Computed values

B₂Co₃Fe (Fmm2), Cu atom occupying a Fe lattice site, 1 of 6 replaced by SevenNet-0 (machine-learned potential) -> substitution energy E_sub 0.65 eV
AlOCl (Pmmn), F substituting for O, 1 in 8 by SevenNet-l3i5+D3(BJ) (machine-learned potential) -> substitution energy E_sub 1.28 eV